DFT results

Within PET-OMat-S (machine-learned potential), PtIr2NiSi4 (Pm) (remark: without LO-TO splitting) is found to have a highest zone-center phonon of 434 cm⁻¹.
Within EAM (force field), tetragonal PdPtNi2 (P4/mmm, No. 123) is found to have a volume of 12.8 Å³ per atom.
monoclinic vanadium(III) oxyfluoride (VOF) (P2_1/c, No. 14) was studied in revTPSS (remark: doubtful: it includes the strain energy of another functional's geometry), where its formation energy equals -2.48 eV per atom.
Within DFT-PBE, rhombohedral ZnHg3SSe3 (R3m, No. 160) (remark: doubtful) is found to have an elastic constant C44 of 12.96 GPa, a Poisson's ratio (Hill average) of 0.350, a longitudinal speed of sound in a polycrystal of 3.125 km/s, a transverse speed of sound in a polycrystal of 1.501 km/s and an elastic Debye temperature of 165.9 K.
tetragonal ZnHgBa2O4 (P4/mmm, No. 123) ((001) biaxial strain, ε = -2%) was studied in HSEsol, where its calculated band gap equals 0.31 eV.
Within DFT-PBE, rhombohedral Ga2CaSb2 (R-3m, No. 166) is found to have a density of 4.878 g/cm³, a mean distance to the nearest neighbour of 2.739 Å, a lattice constant a of 4.349 Å, a lattice constant c of 26.38 Å and a mean distance from the Sb site to its 3 nearest neighbours of 2.738 Å.
Li6CdCl8 (Fm-3m) was studied in MACE-MPA-0 (machine-learned potential), where its lowest optical phonon at the zone centre (negative if imaginary) equals 72.03 cm⁻¹.
Mn6Cd2CN (P4/mmm) was studied in DFT-PBE, where its volume equals 13.0 Å³ per atom.
A freestanding sheet of aluminium nitride (AlN) was studied in rSCAN, where its electron affinity equals 2.21 eV.
cubic BiAuLi2 (F-43m, No. 216) was studied in AM05, where its density of states within about 0.2 eV of the Fermi level equals 0.121 states/eV per atom.
Within DFT-PBE, Ca4Ga2Mn2O11 (P4/mmm) (remark: not the ground state) is found to have a volume of 11.5 Å³ per atom.
Within DFT-PBEsol, C15 CaPt2 (Fd-3m) is found to have a density of states within about 0.2 eV of the Fermi level of 0.709 states/eV per atom.